Calculated properties

We ran PET-OMat-S (machine-learned potential) on ZrSnSe$_{2}$S$_{2}$ (P$\bar{4}$, No. 81) (2/2 SL) and found that its formation energy per atom is -0.7 eV atom⁻¹. When BaAuP (I$\bar{4}$m2, No. 119) is calculated with r²SCAN, the calculated VBM–CBM gap is 0.0 eV. When Cu$_{5}$Al (P$\bar{6}$2m, No. 189) is calculated with mBEEF, the mean density of states in a window of roughly ±0.4 eV centred on E$_{F}$ is 0.275 states/eV per atom. We ran rev-vdW-DF2 on ZrVTe$_{4}$ (P$\bar{3}$m1, No. 164) (2/2 SL) and found that its magnetization M is 0.2 μB per atom. We ran r²SCAN on Hf$_{6}$PtPd (Pm$\bar{3}$, No. 200) and found that its mean density of states in a window of roughly ±0.4 eV centred on E$_{F}$ is 1.009 states/eV per atom. When ordered SnSe$_{0.5}$S$_{0.5}$ (P$\bar{1}$, No. 2) (4/4 SL) is calculated with rev-vdW-DF2, the hole effective mass m$_{h}$* harmonically averaged over directions is 0.124 m₀. In the lab, AgInSe2 (I-42d) shows a formation enthalpy of -241.8 kJ/mol. When silver indium selenide (Pmn2$_{1}$, No. 31) is calculated with SCAN+rVV10 (remark: doubtful: it includes the strain energy of another functional's geometry), the formation energy per atom is -0.4 eV atom⁻¹. When AgSbSe (Pnma) is calculated with HSE06 (remark: doubtful: it includes the strain energy of another functional's geometry), the formation energy per atom is -0.2 eV atom⁻¹.